We ran r2SCAN meta-GGA on CdZnSi$_2$As$_4$ (I$\bar{4}$) and found that its isotropic shear modulus μ (Hill approximation) is 41.10 GPa, its Hill-averaged Young's modulus is 103.8 GPa, its C$_{11}$ is 112.5 GPa, its C$_{12}$ is 51.06 GPa, its C$_{13}$ is 55.74 GPa and its C$_{33}$ is 104.8 GPa. As measured, GaTe (C2/m) has an ionisation energy of 4.95 eV. We ran HISS on a freestanding sheet of gallium telluride (GaTe) (R$\bar{3}$m) (number of layers: 1) (remark: doubtful: this k-mesh is coarse for a metal) and found that its valence band maximum below the vacuum level is 5.96 eV. We ran HSE06+D3(BJ) on the point defect $\mathrm{V_{Pt}}^{0}$ in HfPtS$_2$Se$_2$ (P3m1) (24-atom supercell) and found that its calculated largest spacing between adjacent energy levels near the Fermi level is 0.838 eV and its calculated gap between the highest occupied and lowest unoccupied levels is 0.838 eV. We ran PET-OMat-S+D3(BJ) (machine-learned potential) on the point defect $\mathrm{Sb_{Se}}$ (site 2 of 2) in Mg$_2$SeTe (Cm) (substitution level 1/12) and found that its ΔE$_{sub}$ is 2.88 eV.